Computed values

[B3LYP] BaSiP2O8 [C2/m, no. 12], -1% uniaxial strain along [010]: theoretical min. direct gap = 7.758 eV
[DFT (PBEsol)] half-Heusler NbIrGe [F-43m, no. 216], +1.5% uniaxial strain along [111]: theoretical min. direct gap = 1.042 eV
[HSE06 hybrid DFT] Rb2KInBr4 [P2/m, no. 10], +2% uniaxial strain along [001]: theoretical min. direct gap = 3.983 eV
[LMBJ] HfPbO4 [I-4m2, no. 119]: theoretical min. direct gap = 3.080 eV
[GW (G0W0 from HSE06)] CdI2-type SnSe2: theoretical min. direct gap = 2.082 eV [expt.: smallest direct gap 1.97 eV (CdI2 type, single crystal, 77 K, allowed direct transitions, optical absorption edge)]
[HSE06 hybrid DFT] HgPbF6 [R-3, no. 148]: theoretical min. direct gap = 2.956 eV
[r²SCAN+D3(BJ)-ATM+SOC] CsAg2Br3 [Immm, no. 71]: theoretical min. direct gap = 2.476 eV
[r²SCANh] In3Al2P3As2 [Imm2, no. 44], -2% biaxial strain in the (001) plane: theoretical min. direct gap = 1.780 eV
[r2SCAN meta-GGA] AgAl3P2Te2 [P-4m2], on the lattice of AgAl3As2Te2: theoretical min. direct gap = 1.225 eV
[HSE06 hybrid DFT] GeSi3 [I-42d, no. 122], +3% uniaxial strain along [100]: theoretical min. direct gap = 1.021 eV, energy relative to the unstrained structure = 7.544 meV/atom, stress along the uniaxial loading direction (positive for tension) = 3.961 GPa
[DD-RSH-CAM] Hf3SiO8 [I-42m, no. 121], on the lattice of Hf3GeO8: theoretical min. direct gap = 7.622 eV
[DFT-LDA] BaPO3 [R3m, no. 160]: theoretical min. direct gap = 1.213 eV
[HSE06 hybrid DFT] Mg2Zn3S4Te [R3m], -1.5% biaxial strain in the (0001) plane: theoretical min. direct gap = 1.056 eV, energy relative to the unstrained structure = 3.868 meV/atom, avg. in-plane stress (+ = tension) = -1.848 GPa
[DFT-LDA] Mg3HgTe4 [P-43m, no. 215], -1.5% uniaxial strain along [001]: theoretical min. direct gap = 1.001 eV
[HSE06 hybrid DFT] InGaBAlP4 [Pm, no. 6], -3.6% uniaxial strain along [001], other dimensions held: theoretical min. direct gap = 1.283 eV, energy relative to the unstrained structure = 15.86 meV/atom, stress along the uniaxial loading direction (positive for tension) = -7.478 GPa
[GLLB-SC] RuPSe [P21/c, no. 14], at 3 GPa: theoretical min. direct gap = 1.049 eV
[r2SCAN meta-GGA] Sc2Se3 [Immm, no. 71], +1% uniaxial strain along [010], other dimensions held: theoretical min. direct gap = 1.594 eV [expt.: unstrained Sc2Se3 (Fddd): band gap 2.13 eV]
[LDA (VWN)] MgSe [P42/mnm, no. 136]: theoretical min. direct gap = 2.352 eV [expt.: MgSe (zincblende, F-43m): band gap 4.0 eV]
[HSE06 hybrid DFT] Al6P5As [P3m1, no. 156], at 1.5 GPa: theoretical min. direct gap = 3.011 eV
[TM] MgO [P42/mnm, no. 136]: theoretical min. direct gap = 3.408 eV [expt.: MgO (Fm-3m): band gap 7.7 eV (approximate)]
[HSE06 hybrid DFT] Ga5P2As2Sb [Imm2], on the lattice of Al5P2As2Sb: theoretical min. direct gap = 1.256 eV
[HSE06+D3(BJ)] HfPt3S6Se2 [P3m1, no. 156]: theoretical min. direct gap = 1.326 eV, hole eff. mass (directional harmonic avg.) = 0.843 m0
[CAM-B3LYP] Ge3Si2 [R-3m, no. 166], +4.5% biaxial strain in the (0001) plane: theoretical min. direct gap = 2.782 eV, energy relative to the unstrained structure = 54.18 meV/atom, avg. in-plane stress (+ = tension) = 8.210 GPa
[RS-DDH] Ga5AlP4As2 [P3m1, no. 156]: theoretical min. direct gap = 1.504 eV